Crystal & System & Method & Remark & Average angle between the molecular tails and the surface normal [°] \\
\hline
pristine α-Al2O3(0001) & ordered monolayer of the phosphonic acid C18H39O3P (R-PO(OH)2 → RPO3H* + H*, R = octadecyl, H* on a surface anion), 3.41 molecules per nm², 2 per cell & rev-vdW-DF2 & this kind of calculation missed its lab check; such tilts were far too large; protons moved, so the layer isn't quite the equation's product; includes a rearrangement of the surface & 53 \\
clean Cu(100) single-crystal surface & ordered monolayer of the carboxylic acid C12H24O2 (R-COOH → RCOO* + ½ H2, R = undecyl), 5.26 molecules per nm², 2 per cell & rev-vdW-DF2 & this kind of calculation missed its lab check; such tilts were far too large & 28.5 \\